{"formula": "Cu1 Ni1 V1", "sg": "P-6m2", "xc": "r2SCAN+rVV10", "formation enthalpy [eV per atom]": 0.05}
{"formula": "Ni3 Sn1", "sg": "I4/mmm", "xc": "SOGGA", "formation enthalpy [eV per atom]": -0.25, "experiment": "Ni3 Sn1 (LT, P63/mmc): formation enthalpy -99.6 kJ/mol (298 K, nominal composition Ni0.74Sn0.26, tin solution calorimetry)"}
{"formula": "Ca2ScRuO6", "sg": "Fm-3m", "xc": "HSEsol", "remark": "not the ground state", "lowest optical phonon frequency at Γ (imaginary shown as negative) [cm^-1]": -224.7}
{"formula": "Ge3 Si1 Ti4 Zr4", "sg": "I4mm", "xc": "DFT (PBEsol)", "volume per atom [A^3/atom]": 17.5}
{"formula": "B3 P2 Sb1", "sg": "P3m1", "case": "under biaxial strain of +1.5% in the (0001) plane, other dimensions fixed", "xc": "r2SCAN meta-GGA", "computed VBM–CBM gap [eV]": 0.53}
{"formula": "Al3 As2 N1", "sg": "I-4m2", "case": "+1.5% biaxial strain parallel to (001)", "xc": "PET-MAD-S 1.6+D3(BJ) (machine-learned potential)", "Tr(κL)/3 at room temperature [W/(m K)]": 20.20, "phonon thermal conductivity κph in the plane normal to c at room temperature [W/(m K)]": 22.06, "average κL at room temperature (isotopically pure) [W/(m K)]": 20.20}
{"formula": "Hg1 Sc8 Zn1 Zr2", "sg": "I4/mmm", "xc": "PET-OMAD-S (machine-learned potential)", "volume per atom [A^3/atom]": 22.1}
{"formula": "Ba2CaF6", "sg": "Immm", "xc": "SevenNet-0 (machine-learned potential)", "bulk modulus B [GPa]": 55}
{"formula": "Ag1 Ir10 Ni1", "sg": "I4/mmm", "xc": "HSEsol", "DOS near EF (about ±0.4 eV) [states/eV per atom]": 0.679, "ΔE_mix vs. P4/mmm Ir₅Ni and P4/mmm Ir₅Ag [meV atom⁻¹]": 43.17}
{"formula": "Pb6 S3 Se2 Te1", "sg": "P3m1", "xc": "HISS", "computed minimum vertical band gap [eV]": 1.685, "harmonic average of the effective mass of holes over crystal directions [mₑ]": 0.400}
{"formula": "C6 Ca1 Mg1 N6 O6 Sr1", "sg": "R3", "xc": "vdW-DF2", "remark": "doubtful", "conduction-band effective mass [mₑ]": 2.02}
{"formula": "CuGaAl", "sg": "F-43m", "xc": "HISS", "remark": "without LO-TO splitting", "top zone-centre optical mode [cm^-1]": 262}
{"formula": "lithium tetraiodoaluminate (LiAlI₄)", "sg": "I-4", "case": "-1% biaxial strain parallel to (100)", "xc": "HSE06 hybrid DFT", "lattice constant c [angstrom]": 11.28, "mass density [g/cm3]": 3.477, "average distance from each atom to its closest neighbor [angstrom]": 2.590, "shortest I–neighbor distance in the first coordination shell [angstrom]": 2.549, "distance from I to its farthest first-shell neighbor [angstrom]": 2.793, "(100) out-of-plane strain [%]": 1.158}
{"formula": "Hf1 Mo1 N4 Zr2", "sg": "P-6m2", "xc": "DFT-LDA", "formation enthalpy [eV per atom]": -1.71}
{"formula": "K1 O4 Rb2 Tc1", "sg": "I-4", "xc": "DFT (PBEsol)", "computed minimum vertical band gap [eV]": 1.133}
{"formula": "Ga1 Hf4 In1 O2", "sg": "P-6m2", "xc": "HSE06 hybrid DFT", "DOS near EF (about ±0.2 eV) [states/eV per atom]": 0.414}